Calculations on Sr3BiO6 (R-3) with DFT (PBEsol) yield a DOS near EF (about ±0.4 eV) of 0.926 states/eV per atom.

With r2SCAN meta-GGA, we obtain for the point defect Sb_Pb in MgRuPb2O6 (C2/m) (1 out of 6) a DOS near EF (about ±0.4 eV) of 0.197 states/eV per atom, an electron spin polarization in an energy window around EF of 78.85 %, a net μ_spin per cell of 7 μB and a largest local spin magnetic moment μ_spin of 1.489 μB.

Calculations on the neutral point defect Pd_Y in Y2TiPd9 (P4/mmm) (24-atom host supercell) with HSE06 hybrid DFT yield a DOS near EF (about ±0.4 eV) of 0.317 states/eV per atom.

With HSE06 hybrid DFT, we obtain for the point defect Nb_Ti (3-fold site) in WTiC2 (P31m) (1 out of 9) a DOS near EF (about ±0.4 eV) of 0.293 states/eV per atom.

With r2SCAN+SOC, we obtain for the point defect Ca_Sr in SrAuAg (Pnma) (1 out of 8) a DOS near EF (about ±0.4 eV) of 0.328 states/eV per atom.

Calculations on the point defect Ag_Cu (site 4 of 4) in Mo3Cu4Al4 (Cm) (1 out of 12) with r2SCAN+rVV10 yield a DOS near EF (about ±0.4 eV) of 0.485 states/eV per atom.

With SOGGA, we obtain for MnVSb2O8 (Cmmm) a DOS near EF (about ±0.4 eV) of 0.375 states/eV per atom, an electron spin polarization in an energy window around EF of 85.76 % and a largest local spin magnetic moment μ_spin of 3.943 μB.

With optB88-vdW, we obtain for the neutral point defect V_Te (site 2 of 2) in NbW2S4Te2 (P1) (36-atom host supercell) a DOS near EF (about ±0.4 eV) of 0.398 states/eV per atom.

Calculations on Cu2ZnPbSe4 (Fmm2) with optB88-vdW yield a DOS near EF (about ±0.4 eV) of 0.382 states/eV per atom.

Calculations on Cd substituting for Ta in AlB2-type TaB2 (P6/mmm) (1 in 24) with vdW-DF3-opt2 yield a DOS near EF (about ±0.4 eV) of 0.312 states/eV per atom.

Calculations on a neutral Ga-on-Mo antisite in MoNi9Ga2 (P4/mmm) (48-atom cell) with DFT (PBEsol) yield a DOS near EF (about ±0.4 eV) of 0.820 states/eV per atom.

With BLYP, we obtain for Ni substituting for Ir in LaTa2Ir2 (I4/mmm) (5.56% Ni) a DOS near EF (about ±0.4 eV) of 0.652 states/eV per atom.